Computed values

At the r²SCAN+rVV10 level, Ga adatom on free-standing O-doped 1H-MoS2 monolayer (one upper-face S replaced by O) (where it lands from above) (remark: the spin state depends on the k-mesh) shows a μ_Ga (Hirshfeld) of 0.00 μB and a net spin moment of 1 μB.

At the r²SCAN+rVV10 level, one Ga atom on free-standing pristine monolayer 1H-WSe2 (where it lands) (remark: the spin state depends on the k-mesh) shows a μ_Ga (Hirshfeld) of 0.00 μB and a net spin moment of 1 μB.

At the r²SCAN+rVV10 level, Ga single atom on pristine 1T-phase PtS2 monolayer, free-standing (where it lands) (remark: the spin state depends on the k-mesh) shows a μ_Ga (Hirshfeld) of 0.08 μB and a net spin moment of 1 μB.

According to r²SCAN+rVV10, one Ga atom on free-standing monolayer 1T-ZrS2 with one S vacancy in the upper face (at the transition state for passing through) (remark: the spin state depends on the k-mesh) has a μ_Ga (Hirshfeld) of 0.00 μB and a net spin moment of 1 μB.

According to r²SCAN+rVV10, isolated Ga atom on substrate-free 1T-TiS2 single layer with a cross-layer S vacancy pair on nearest-neighbour top and bottom sites (where it lands) (remark: the spin state depends on the k-mesh) has a μ_Ga (Hirshfeld) of 0.00 μB and a net spin moment of 5 μB.

At the r²SCAN+rVV10 level, Ga single atom on pristine 1T-phase SnS2 monolayer, free-standing (at its deepest site) (remark: the spin state depends on the k-mesh) shows a μ_Ga (Hirshfeld) of 0.01 μB and a net spin moment of 1 μB.